Computed values

amorphous InGaZnO4 of low density (5.53 g/cm³), O atom (bonded to 1 In and 2 Zn; 3.65 Å from the defect) at an O vacancy holding one H (charge +1; as H on metal; the missing O was bonded to 2 In, 1 Ga and 1 Zn; nearest metals Ga at 1.8 Å, In at 2.2 Å, In at 2.6 Å, Zn at 3.6 Å and Zn at 3.7 Å); HSE06 on r2SCAN geometries (remark: such values missed their lab check; a learned potential made the glass; includes a lasting rearrangement of the glass); ¹⁷O quadrupole coupling C_Q (eQV_zz/h) 6.71 MHz